Computed values

crystal & symmetry & theory & remark & ΔH$_f$ [eV per atom] \\
\hline
trigonal ZrTe$_2$O$_8$ & P$\bar{3}$m1, trigonal & DFT (PBE) & doubtful: it includes the strain energy of another functional's geometry & -1.2 \\